| formula | space group | case | functional | result |
|---|---|---|---|---|
| HfSn2S4Se2 | - | atomically thin sheet, -2.4% biaxial strain in its plane | PET-MAD-S 1.6 (machine-learned potential) | E_strain 13.12 meV atom⁻¹; avg. in-plane σ2D (tension > 0) -2.286 N/m |
| YLuAl2O6 | P-3m1 | +3.6% uniaxial strain along [0001] | MACE-MPA-0+D3(BJ) (machine-learned potential) | E_strain 7.622 meV atom⁻¹; uniaxial tensile stress (negative in compression) 5.935 GPa |
| CrNiSb | P-62m | +0.5% biaxial strain in the (0001) plane | PET-OMat-S (machine-learned potential) | E_strain 0.299 meV atom⁻¹; mean in-plane normal stress in the tension-positive convention 0.571 GPa |
| Ba3ZrSn2O9 | Cmmm | -2.25% biaxial strain in the (001) plane, other dimensions held | rigid-ion Morse (force field) | E_strain 19.28 meV atom⁻¹; mean in-plane normal stress in the tension-positive convention -10.25 GPa |